DFT results

Crystal, Space group, System, Theory, Remark, Result
HgZnCdSe₃, Cc, -, PET-OMat-S (machine-learned potential), -, lowest optical phonon at the zone centre (negative if imaginary) 27.87 cm⁻¹
Li₂Zn₂AsP, Cm, "+2.4% uniaxial deformation along [100], cell otherwise fixed", r²SCAN, -, "energy relative to the unstrained cell 3.219 meV/atom; uniaxial stress, positive in tension 2.655 GPa"
L10 MnPd, P4/mmm, "-2.25% uniaxial deformation along [110], cell otherwise fixed", HSE, -, calculated band gap 0.00 eV
NbPt, P4/nmm, using the WPt cell parameters, GGA-PBEsol, -, resistivity from phonons at 300 K (in the basal plane) 9.629 μΩ cm; resistivity from phonons at 300 K (along c) 15.84 μΩ cm; electron-phonon coupling constant λ 0.347; electrons' mean free path at 300 K 9.476 nm
CrIrTe, Cmcm, shear strain of +2.4% between the [010] and [001] directions, r2SCAN+D3(BJ), -, lowest optical phonon at the zone centre (negative if imaginary) 79.09 cm⁻¹
La₂IrNi₂, Immm, -, r²SCAN, -, electron-phonon coupling constant λ 1.387; electrons' mean free path at 300 K 2.027 nm
TaBSe, R-3m, -, DFT-LDA, -, volume 14.4 Å³/atom
BeZnSnSiP4, I-4, -, r²SCAN, without LO-TO splitting, highest zone-center phonon frequency 531 cm-1